When Sr2IrAl [R3m] is calculated with r2SCAN+rVV10, the absorption cross section per unit volume of a small sphere in water from 400 to 700 nm is 24 μm²/μm³ and the absorption cross section per unit volume of a small sphere in water from 700 to 1350 nm is 14 μm²/μm³.
When Mg2AuGa3 [Pmm2] is calculated with r²SCAN, the absorption cross section per unit volume of a small sphere in water from 400 to 700 nm is 12 μm²/μm³ and the absorption cross section per unit volume of a small sphere in water from 700 to 1350 nm is 2.5 μm²/μm³.
When TiRh$_{2}$Zn [P4/mmm] is calculated with r²SCAN, the absorption cross section per unit volume of a small sphere in water from 400 to 700 nm is 7.2 μm²/μm³ and the absorption cross section per unit volume of a small sphere in water from 700 to 1350 nm is 3.1 μm²/μm³.
We ran r2SCAN+rVV10 on Sr$_{2}$InBiN [P4/mmm] and found that its absorption cross section per unit volume of a small sphere in water from 400 to 700 nm is 18 μm²/μm³ and its absorption cross section per unit volume of a small sphere in water from 700 to 1350 nm is 5.3 μm²/μm³.
We ran r²SCAN on BaPd$_{3}$P$_{2}$ [C2/m] and found that its absorption cross section per unit volume of a small sphere in water from 400 to 700 nm is 24 μm²/μm³ and its absorption cross section per unit volume of a small sphere in water from 700 to 1350 nm is 6.9 μm²/μm³.
We ran r²SCAN on La$_{2}$AuZn$_{3}$ [Fmmm] and found that its absorption cross section per unit volume of a small sphere in water from 400 to 700 nm is 29 μm²/μm³ and its absorption cross section per unit volume of a small sphere in water from 700 to 1350 nm is 4.5 μm²/μm³.
When ThCuIn [F-43m] is calculated with r²SCAN, the absorption cross section per unit volume of a small sphere in water from 400 to 700 nm is 14 μm²/μm³ and the absorption cross section per unit volume of a small sphere in water from 700 to 1350 nm is 4.2 μm²/μm³.
We ran r²SCAN on TiTaMnRh [P4mm] and found that its absorption cross section per unit volume of a small sphere in water from 400 to 700 nm is 8.9 μm²/μm³ and its absorption cross section per unit volume of a small sphere in water from 700 to 1350 nm is 4.7 μm²/μm³.
When Sc$_{5}$Mg$_{2}$RhPt$_{2}$ [P4/mbm] is calculated with r²SCAN, the absorption cross section per unit volume of a small sphere in water from 400 to 700 nm is 20 μm²/μm³ and the absorption cross section per unit volume of a small sphere in water from 700 to 1350 nm is 5.9 μm²/μm³.
When CaNi$_{4}$Sn$_{2}$ [I4/mcm] is calculated with r²SCAN, the absorption cross section per unit volume of a small sphere in water from 400 to 700 nm is 21 μm²/μm³ and the absorption cross section per unit volume of a small sphere in water from 700 to 1350 nm is 7.6 μm²/μm³.
We ran r²SCAN on YSc$_{4}$Se$_{5}$ [Immm] and found that its absorption cross section per unit volume of a small sphere in water from 400 to 700 nm is 42 μm²/μm³ and its absorption cross section per unit volume of a small sphere in water from 700 to 1350 nm is 9.5 μm²/μm³.
When NbVAl$_{6}$ [P4/mmm] is calculated with r²SCAN, the absorption cross section per unit volume of a small sphere in water from 400 to 700 nm is 7.1 μm²/μm³ and the absorption cross section per unit volume of a small sphere in water from 700 to 1350 nm is 1.9 μm²/μm³.
We ran r²SCAN on CaMg5Rh6 [Immm] and found that its absorption cross section per unit volume of a small sphere in water from 400 to 700 nm is 27 μm²/μm³ and its absorption cross section per unit volume of a small sphere in water from 700 to 1350 nm is 5.8 μm²/μm³.
When SrCa2LaPd [P4/mmm] is calculated with r²SCAN, the absorption cross section per unit volume of a small sphere in water from 400 to 700 nm is 44 μm²/μm³ and the absorption cross section per unit volume of a small sphere in water from 700 to 1350 nm is 7.0 μm²/μm³.
When MoMn2B4 [Immm] is calculated with r²SCAN, the absorption cross section per unit volume of a small sphere in water from 400 to 700 nm is 13 μm²/μm³ and the absorption cross section per unit volume of a small sphere in water from 700 to 1350 nm is 5.0 μm²/μm³.
We ran r²SCAN on SrLa$_{3}$Au$_{4}$ [P4/mmm] and found that its absorption cross section per unit volume of a small sphere in water from 400 to 700 nm is 37 μm²/μm³ and its absorption cross section per unit volume of a small sphere in water from 700 to 1350 nm is 7.2 μm²/μm³.
When Ca3Pd4Zn2 [C2/m] is calculated with r²SCAN, the absorption cross section per unit volume of a small sphere in water from 400 to 700 nm is 28 μm²/μm³ and the absorption cross section per unit volume of a small sphere in water from 700 to 1350 nm is 7.7 μm²/μm³.
We ran r²SCAN on SrCu$_{2}$Ge$_{2}$ [I4/mmm] and found that its absorption cross section per unit volume of a small sphere in water from 400 to 700 nm is 17 μm²/μm³ and its absorption cross section per unit volume of a small sphere in water from 700 to 1350 nm is 12 μm²/μm³.
When Y2CrGaC [P4/mmm] is calculated with r²SCAN, the absorption cross section per unit volume of a small sphere in water from 400 to 700 nm is 15 μm²/μm³ and the absorption cross section per unit volume of a small sphere in water from 700 to 1350 nm is 5.6 μm²/μm³.
When BaNiSi$_{3}$ [I4mm] is calculated with r²SCAN, the absorption cross section per unit volume of a small sphere in water from 400 to 700 nm is 13 μm²/μm³ and the absorption cross section per unit volume of a small sphere in water from 700 to 1350 nm is 6.1 μm²/μm³.
When MoFeRuZn [F$\bar{4}$3m] is calculated with r²SCAN, the absorption cross section per unit volume of a small sphere in water from 400 to 700 nm is 8.8 μm²/μm³ and the absorption cross section per unit volume of a small sphere in water from 700 to 1350 nm is 3.7 μm²/μm³.
We ran r²SCAN on Eu$_{3}$Ga$_{8}$ [Immm] and found that its absorption cross section per unit volume of a small sphere in water from 400 to 700 nm is 14 μm²/μm³ and its absorption cross section per unit volume of a small sphere in water from 700 to 1350 nm is 6.0 μm²/μm³.
When Cu9 Mg2 Sm1 [P6₃/mmc, No. 194] is calculated with r²SCAN, the absorption cross section per unit volume of a small sphere in water from 400 to 700 nm is 22 μm²/μm³ and the absorption cross section per unit volume of a small sphere in water from 700 to 1350 nm is 2.2 μm²/μm³.
We ran r²SCAN on MgRhIrGa [F-43m] and found that its absorption cross section per unit volume of a small sphere in water from 400 to 700 nm is 19 μm²/μm³ and its absorption cross section per unit volume of a small sphere in water from 700 to 1350 nm is 7.9 μm²/μm³.
When Y$_{2}$PdCu$_{2}$ [C2/m] is calculated with r²SCAN, the absorption cross section per unit volume of a small sphere in water from 400 to 700 nm is 23 μm²/μm³ and the absorption cross section per unit volume of a small sphere in water from 700 to 1350 nm is 5.4 μm²/μm³.
We ran r²SCAN on ordered W$_{0.2}$Mo$_{0.8}$ [I4/m] and found that its absorption cross section per unit volume of a small sphere in water from 400 to 700 nm is 9.0 μm²/μm³ and its absorption cross section per unit volume of a small sphere in water from 700 to 1350 nm is 4.8 μm²/μm³.
We ran r²SCAN on V$_{4}$Si$_{2}$CN [P$\bar{3}$m1] and found that its absorption cross section per unit volume of a small sphere in water from 400 to 700 nm is 16 μm²/μm³ and its absorption cross section per unit volume of a small sphere in water from 700 to 1350 nm is 4.2 μm²/μm³.
We ran r²SCAN on La$_{4}$Pd$_{3}$Ga [Pmm2] and found that its absorption cross section per unit volume of a small sphere in water from 400 to 700 nm is 21 μm²/μm³ and its absorption cross section per unit volume of a small sphere in water from 700 to 1350 nm is 6.3 μm²/μm³.
We ran r²SCAN on Ni$_{3}$C [P6$_{3}$22] and found that its absorption cross section per unit volume of a small sphere in water from 400 to 700 nm is 17 μm²/μm³ and its absorption cross section per unit volume of a small sphere in water from 700 to 1350 nm is 6.5 μm²/μm³.
We ran r²SCAN on Ni$_{5}$GeB$_{2}$ [I4/mcm] and found that its absorption cross section per unit volume of a small sphere in water from 400 to 700 nm is 21 μm²/μm³ and its absorption cross section per unit volume of a small sphere in water from 700 to 1350 nm is 5.2 μm²/μm³.
We ran r²SCAN on ScCu$_{6}$Zn$_{6}$ [Immm] and found that its absorption cross section per unit volume of a small sphere in water from 400 to 700 nm is 21 μm²/μm³ and its absorption cross section per unit volume of a small sphere in water from 700 to 1350 nm is 2.5 μm²/μm³.
When La$_{2}$Pd$_{3}$CuP$_{4}$ [P$\bar{4}$m2] is calculated with r²SCAN, the absorption cross section per unit volume of a small sphere in water from 400 to 700 nm is 15 μm²/μm³ and the absorption cross section per unit volume of a small sphere in water from 700 to 1350 nm is 8.9 μm²/μm³.